DFT results

## BaYbSi$_4$N$_7$ in P6$_3$mc, #186
r2SCAN and HSE06 results
centre of the most intense infrared absorption band: 787 cm^-1
absolute infrared intensity of the most intense band: 3998 km/mol
infrared intensity sum: 16461 km/mol
max. polar LO freq.: 1057 cm^-1